Computed values

1. Gd2B3C2 (space group #65), +1.5% uniaxial strain along [001]: r²SCAN average DOS within approximately ±0.2 eV of the Fermi level 0.255 states/eV per atom, electron spin polarization in an energy window around E_F 4.32 %, largest single-site spin moment (m_max) 6.845 μ_B
2. Pd5Cu (space group P4/mmm): PBEsol+SOC average DOS within approximately ±0.2 eV of the Fermi level 1.728 states/eV per atom
3. Y3C2 (space group R-3m), at 0.5 GPa: r²SCAN average DOS within approximately ±0.2 eV of the Fermi level 0.271 states/eV per atom
4. Mo2GaC MAX phase (space group #194), +1.5% uniaxial strain along [11-20], other dimensions held: PBEsol average DOS within approximately ±0.2 eV of the Fermi level 0.579 states/eV per atom, strain energy per atom 2.409 meV atom⁻¹, applied uniaxial stress (σ > 0 for tension) 4.435 GPa
5. TaAl8 (space group #139): PBEsol average DOS within approximately ±0.2 eV of the Fermi level 0.579 states/eV per atom
6. Ni3Au2AgSb2 (space group Amm2): r²SCAN average DOS within approximately ±0.2 eV of the Fermi level 0.483 states/eV per atom
7. CsZn4Bi2As (space group #123): MS0 average DOS within approximately ±0.2 eV of the Fermi level 0.273 states/eV per atom
8. Ag5NiSn2 (space group #160): HSE06 average DOS within approximately ±0.2 eV of the Fermi level 0.263 states/eV per atom
9. Ti2Se (space group P63/mmc), on the lattice of Hf2Se: r2SCAN+SOC average DOS within approximately ±0.2 eV of the Fermi level 0.884 states/eV per atom
10. MnCoCdSi (space group #99), +1.2% biaxial strain in the (100) plane: PBEsol average DOS within approximately ±0.2 eV of the Fermi level 0.398 states/eV per atom, ⟨v_F⟩ 4.148 10⁵ m/s, electron spin polarization in an energy window around E_F -1.34 %, largest single-site spin moment (m_max) 2.482 μ_B, strain energy per atom 3.299 meV atom⁻¹, average in-plane stress (tensile positive) 3.358 GPa
11. Y2Sn (space group #129): HSE06 average DOS within approximately ±0.2 eV of the Fermi level 0.378 states/eV per atom, VRH shear modulus G 42.09 GPa, Hill Young's modulus E_H 102.5 GPa, elastic modulus C11 96.82 GPa, elastic modulus C12 41.81 GPa, elastic modulus C13 30.87 GPa
12. VPt (space group #129): LDA+SOC average DOS within approximately ±0.2 eV of the Fermi level 0.910 states/eV per atom